Computed values

r2SCAN+rVV10 predicts that C₄H₆ON₂S₂ in P1̄, triclinic has a lattice energy of 111.7 kJ/mol.
r2SCAN+rVV10 predicts that C2H6P2S6 in P21/c has a lattice energy of 116.0 kJ/mol and a lattice energy without dispersion correction of 39.8 kJ/mol.
r2SCAN+rVV10 gives N₂O₂S₂Se in C2/c, monoclinic a lattice energy of 92.0 kJ/mol.
r2SCAN+D4 gives S8O in Pca21 a lattice energy of 111.8 kJ/mol.
r2SCAN+rVV10 gives AsN9 in P21/c a lattice energy of 105.4 kJ/mol.
r2SCAN+rVV10 gives P₄S₆ in P2₁/c, monoclinic a lattice energy of 123.3 kJ/mol.